Calculated properties

DFT-r2SCAN gives VWRuPt in Pmmm (remark: metallic, and in good metals electrons carry most of the heat) a bulk over shear modulus of 2.02, a longitudinal sound speed of 5.67 km/s, a transverse sound speed of 3.10 km/s, a mean sound speed of 3.45 km/s, a Debye temperature of 423 K and a minimum lattice thermal conductivity of 1.1 W/(m K).

DFT-r2SCAN predicts that intermetallic LaYPt<sub>4</sub>In<sub>2</sub> in P-6m2, hexagonal (remark: metallic, and in good metals electrons carry most of the heat) has a bulk over shear modulus of 3.04, a longitudinal sound speed of 3.77 km/s, a transverse sound speed of 1.80 km/s, a mean sound speed of 2.02 km/s, a Debye temperature of 218 K and a minimum lattice thermal conductivity of 0.54 W/(m K).

DFT-r2SCAN gives the lanthanum gallium germanide La<sub>3</sub>Ga<sub>2</sub>Ge<sub>2</sub> in C2/m, monoclinic (remark: metallic, and in good metals electrons carry most of the heat) a bulk over shear modulus of 1.64, a longitudinal sound speed of 4.36 km/s, a transverse sound speed of 2.53 km/s, a mean sound speed of 2.81 km/s, a Debye temperature of 282 K and a minimum lattice thermal conductivity of 0.60 W/(m K).

DFT-r2SCAN predicts that the rubidium copper titanium sulfide Rb<sub>2</sub>Cu<sub>2</sub>TiS<sub>4</sub> in P4<sub>2</sub>/mcm, tetragonal has a bulk over shear modulus of 1.67, a longitudinal sound speed of 4.18 km/s, a transverse sound speed of 2.41 km/s, a mean sound speed of 2.68 km/s, a Debye temperature of 280 K and a minimum lattice thermal conductivity of 0.62 W/(m K).

DFT-r2SCAN predicts that the barium copper zinc fluoride BaCuZn<sub>2</sub>F<sub>8</sub> in P-1, triclinic has a bulk over shear modulus of 2.20, a longitudinal sound speed of 3.87 km/s, a transverse sound speed of 2.06 km/s, a mean sound speed of 2.30 km/s, a Debye temperature of 280 K and a minimum lattice thermal conductivity of 0.75 W/(m K).

DFT-r2SCAN gives NdAgAs2 in Pnma (remark: metallic, and in good metals electrons carry most of the heat) a bulk over shear modulus of 1.75, a longitudinal sound speed of 4.33 km/s, a transverse sound speed of 2.46 km/s, a mean sound speed of 2.74 km/s, a Debye temperature of 291 K and a minimum lattice thermal conductivity of 0.66 W/(m K).

DFT-r2SCAN gives GeIrO<sub>4</sub> in Cmmm, orthorhombic a bulk over shear modulus of 2.31, a longitudinal sound speed of 6.83 km/s, a transverse sound speed of 3.58 km/s, a mean sound speed of 4.01 km/s, a Debye temperature of 552 K and a minimum lattice thermal conductivity of 1.7 W/(m K).

DFT-r2SCAN predicts that Mg<sub>2</sub>SnSiN<sub>4</sub> in I-42m, tetragonal has a bulk over shear modulus of 1.89, a longitudinal sound speed of 8.04 km/s, a transverse sound speed of 4.48 km/s, a mean sound speed of 4.99 km/s, a Debye temperature of 648 K and a minimum lattice thermal conductivity of 1.8 W/(m K).

DFT-r2SCAN predicts that the iron cobalt aluminum boride Fe<sub>2</sub>CoAl<sub>2</sub>B<sub>2</sub> in Cmmm, orthorhombic (remark: metallic, and in good metals electrons carry most of the heat) has a bulk over shear modulus of 1.45, a longitudinal sound speed of 7.97 km/s, a transverse sound speed of 4.78 km/s, a mean sound speed of 5.29 km/s, a Debye temperature of 734 K and a minimum lattice thermal conductivity of 2.1 W/(m K).

DFT-r2SCAN predicts that Y2Ga4Al3 in Cmce (remark: metallic, and in good metals electrons carry most of the heat) has a bulk over shear modulus of 1.68, a longitudinal sound speed of 5.30 km/s, a transverse sound speed of 3.05 km/s, a mean sound speed of 3.39 km/s, a Debye temperature of 378 K and a minimum lattice thermal conductivity of 0.89 W/(m K).

DFT-r2SCAN gives intermetallic Gd<sub>4</sub>Co<sub>3</sub>Ga<sub>16</sub> in P4/mmm, tetragonal (remark: metallic, and in good metals electrons carry most of the heat) a bulk over shear modulus of 1.43, a longitudinal sound speed of 4.78 km/s, a transverse sound speed of 2.88 km/s, a mean sound speed of 3.18 km/s, a Debye temperature of 366 K and a minimum lattice thermal conductivity of 0.88 W/(m K).

DFT-r2SCAN gives LiEu4(CN2)3I3 in P63/mmc a bulk over shear modulus of 2.72, a longitudinal sound speed of 3.55 km/s, a transverse sound speed of 1.76 km/s, a mean sound speed of 1.98 km/s, a Debye temperature of 218 K and a minimum lattice thermal conductivity of 0.54 W/(m K).